Na2CuClBr2 (No. 156) / PET-OMAD-S (machine-learned potential) / lowest optical phonon at the zone centre (negative if imaginary): -43.35 cm⁻¹
Li4SiCS6 (No. 5) / PET-OMat-S+D3(BJ) (machine-learned potential) / lowest optical phonon at the zone centre (negative if imaginary): -180.0 cm⁻¹
Hf4AgZnAl6 (No. 12) / MACE-MPA-0 (machine-learned potential) / lowest optical phonon at the zone centre (negative if imaginary): 75.14 cm⁻¹
GaB5N6 (No. 189) / PET-OMAD-S+D3(BJ) (machine-learned potential) / lowest optical phonon at the zone centre (negative if imaginary): -101.7 cm⁻¹